DFT-r2SCAN run on Co5Ni2 (C2/m) finished: bulk modulus K = 221 GPa
DFT-r2SCAN run on ZrCo3Ga2 (P-3m1) finished: bulk modulus K = 156 GPa
DFT-r2SCAN run on BaAg2Se2 (I41/amd) finished: bulk modulus K = 33 GPa
DFT-r2SCAN run on FeSn4 (P4/mmm) finished: bulk modulus K = 60 GPa
DFT-r2SCAN run on ScZnPS (P3m1) finished: bulk modulus K = 87 GPa
r2SCAN+U+rVV10 run on CuFeIn2O5 (P-6m2) finished: bulk modulus K = 170 GPa
r2SCAN+U run on Cs2Cu3TiF12 (R-3m) finished: bulk modulus K = 40 GPa
DFT-r2SCAN run on Ca2CuSnGeAs (P63mc) finished: bulk modulus K = 57 GPa
DFT-r2SCAN run on ScZr6TiB16 (P6/mmm) finished: bulk modulus K = 239 GPa
DFT-r2SCAN run on Mn2FeIr (P4/mmm) finished: bulk modulus K = 159 GPa
DFT-r2SCAN run on NbFeB (P-62m) finished: bulk modulus K = 238 GPa
r2SCAN+rVV10 run on NiN2O2F4 (C2/m) finished: bulk modulus K = 54 GPa
DFT-r2SCAN run on Mn2Co12P7 (R-3) finished: bulk modulus K = 218 GPa
r2SCAN+rVV10 run on Ir2AsP3 (P21) finished: bulk modulus K = 203 GPa
DFT-r2SCAN run on Na2SrSn (Pmmn) finished: bulk modulus K = 22 GPa
r2SCAN+U run on lithium nickel oxide (C2/m) finished: bulk modulus K = 157 GPa
DFT-r2SCAN run on Mn2Ir (P4/mmm) finished: bulk modulus K = 139 GPa
r2SCAN+rVV10 run on K3Ni2SbO6 (C2/m) finished: bulk modulus K = 116 GPa
DFT-r2SCAN run on Nb2VO3 (P4/mmm) finished: bulk modulus K = 243 GPa
DFT-r2SCAN run on PdPt7 (Fm-3m) finished: bulk modulus K = 254 GPa
r2SCAN+D4 run on As2TeSe2 (R-3m) finished: bulk modulus K = 32 GPa
DFT-r2SCAN run on Y2ScH6 (Immm) finished: bulk modulus K = 88 GPa
r2SCAN+U run on SrMoO2 (P4/mmm) finished: bulk modulus K = 112 GPa
r2SCAN+rVV10 run on Li6SbH2I (Fm-3m) finished: bulk modulus K = 33 GPa
r2SCAN+rVV10 run on Rb4PtC2I2 (C2/m) finished: bulk modulus K = 17 GPa
r2SCAN+U run on Mn3O2(OH)2 (I213) finished: bulk modulus K = 78 GPa
DFT-r2SCAN run on V7Mn8Si (R-3m) finished: bulk modulus K = 101 GPa
DFT-r2SCAN run on AlV14N15 (R3m) finished: bulk modulus K = 351 GPa
DFT-r2SCAN run on MoCo (P21/m) finished: bulk modulus K = 227 GPa
DFT-r2SCAN run on VMn4FeC2 (P-1) finished: bulk modulus K = 113 GPa
r2SCAN+U run on GdCuO3 (R-3c) finished: bulk modulus K = 186 GPa
DFT-r2SCAN run on W3Be4B4 (I4/mmm) finished: bulk modulus K = 260 GPa